DFT results

compound	symmetry	system	method	remark	highest phonon wavenumber at q = 0 (without LO–TO splitting) [cm⁻¹]
SnCd₅S₄Te₂	P3m1, trigonal	same cell size and shape as Cd₅ZnS₄Te₂	DFT-PBEsol	without LO-TO splitting	310
SnAgSr	P6₃/mmc, hexagonal	-	DFT-PBEsol	without LO-TO splitting	151